Calculated properties

When hexagonal Tl₃AsO₄ in P6₃ is calculated with r2SCAN, the volume per atom is 21.4 Å3/atom.
We ran r2SCAN on the (100) facet of orthorhombic AlZn₂NO₂ in Cmc2₁ (9.5 Å slab) and found that its valence band maximum below the vacuum level is 5.78 eV.
When Zr substituting for Ti (6-fold site) in Ti2Co in Fd-3m (1 in 16) is calculated with r2SCAN, the lattice parameter along the a axis is 11.25 Å, the average bond length at the dopant site (6 nearest neighbors) is 2.607 Å and the change in average atomic volume is 2.149 %.
When substitutional As on the S site in orthorhombic FeLiCsS₂ in Cmme (1/12 substitution) is calculated with r2SCAN, the lattice parameter along the a axis is 5.632 Å, the b is 14.23 Å, the cell length c is 5.881 Å, the average bond length at the dopant site (4 nearest neighbors) is 2.496 Å and the change in average atomic volume is 0.872 %.
When O substituting for S in 1T-TaS2 in P-3m1 (25% O) is calculated with HSE06+D3(BJ), the DOS within ~0.4 eV of EF is 0.440 states/eV per atom.
When In substituting for Ga in VRh3Ga2 in P4/mmm (1 in 8) is calculated with HSEsol, the DOS within ~0.4 eV of EF is 0.390 states/eV per atom.
We ran PBEsol on substitutional Nb on the Mo site in tetragonal Cu₃MoTi₄ in P4/mmm (1/4 substitution) and found that its ΔE_sub is 0.52 eV.
We ran LDA on Sn2ZrF8 in C2/m (remark: doubtful: it includes the strain energy of another functional's geometry) and found that its ΔEf is -3.11 eV per atom.